DFT results

Q: What does r2SCAN meta-GGA give for Ta2MoHg in Fm-3m, No. 225 (remark: without LO-TO splitting)?
A: The ω_max(Γ) is 197 cm^-1.